{"compound": "BaIn2Te4", "space_group": "P4/nbm", "method": "r2SCAN+rVV10", "formation enthalpy [eV/atom]": -0.96}
{"compound": "Cs3TaS4", "space_group": "I-43m", "method": "r2SCAN+rVV10", "crystal density [g/cm3]": 4.05, "energy above the convex hull of competing phases [meV/atom]": 69, "E_coh per atom [eV/atom]": 4.33}
{"compound": "Ba2Pd2Zn", "space_group": "C2/c", "method": "DFT (r2SCAN)", "net magnetization [Bohr magnetons per atom]": 0.00}
{"compound": "ScNi2Si2", "space_group": "I4/mmm", "method": "DFT (r2SCAN)", "net magnetization [Bohr magnetons per atom]": 0.00}
{"compound": "NaBaPt", "space_group": "F-43m", "method": "DFT-PBE", "crystal density [g/cm3]": 5.96, "energy above the convex hull of competing phases [meV/atom]": 161, "E_coh per atom [eV/atom]": 3.21, "Fermi-level density of states [per eV per atom]": 1.14}
{"compound": "Sr2BiI", "space_group": "R-3m", "method": "hybrid DFT (HSE06)", "computed bandgap energy [eV]": 1.56}
{"compound": "Cs2Ba2Mg3(CO3)6", "space_group": "R-3", "method": "HSE06+D3", "formation enthalpy [eV/atom]": -2.18}
{"compound": "Ge impurity in strained Si(001) under Sb (ε = +2.7%, Δμ_Sb = −0.48 eV)", "method": "LDA", "surface energy σ [J/m2]": 0.915, "threshold chemical potential for clearing [eV]": -0.953, "average of the surface stress [N/m]": 0.324, "distance in Δμ to the closest phase boundary [eV]": 0.44}